Simulation summary

Calculations on the reaction 13 Al(CH3CH(CH2)CH3)3(g) + 3 [CuI]3(g) → Cu9Al4(s) + 9 Al(CH3CH(CH2)CH3)2I(g) + 21 CH3C(CH2)CH3(g) + 21/2 H2(g) with rev-vdW-DF2 (remark: this method missed its lab check, putting depositions too far uphill) yield an electronic reaction energy of 2.86 eV, a reaction free energy with each gas at 1 bar (200 °C) of -17.29 eV, a reaction free energy with each gas at 1 bar (300 °C) of -20.87 eV and a reaction free energy with each gas at 1 bar (400 °C) of -24.48 eV.
Calculations on a Ga atom (bonded to 6 O; to 5 O without the defect; 2.41 Å from the defect) at interstitial H (charge +1; as a hydroxyl; nearest metals Ga at 2.4 Å, In at 2.6 Å, Ga at 2.9 Å, In at 2.9 Å and In at 3.1 Å) in amorphous indium-gallium oxide (2:1 In:Ga) with r2SCAN meta-GGA (remark: such values missed their lab check; a learned potential made the glass) yield a quadrupole coupling C_Q of ⁷¹Ga of 17.3 MHz and a field-gradient asymmetry η of 0.33.
With r2SCAN on HSE06 geometries, we obtain for substitutional molybdenum in cubic diamond (carbon) (charge -1, spin 1/2, about D2d symmetry, nucleus: Mo with 12 C at 1.86 to 2.59 Å, part of the defect and with the most spin) (remark: transition-metal guests' couplings missed their lab check; the orbital term is left out, and may be large) an isotropic ⁹⁵Mo hyperfine coupling a of 37.3 MHz and an axial ⁹⁵Mo hyperfine coupling b (A∥ = a + 2b) of -19.9 MHz.
Calculations on decomposition of adsorbed CHC to adsorbed CH and adsorbed atomic carbon on Al-terminated Ni₂Al₃(101̄1) with RPBE//rev-vdW-DF2 yield an activation barrier from the adsorbed reactant of 1.39 eV.